Computed values

| formula | symmetry | case | functional | remark | DOS near E_F (about ±0.4 eV) [states/eV per atom] |
|---|---|---|---|---|---|
| AgCu2 | I4/mmm | - | AM05 | - | 0.299 |
| Ga5Ni | I4/mcm | Pt replacing Ni, 1 in 4 | r2SCAN+rVV10 | doubtful | 0.210 |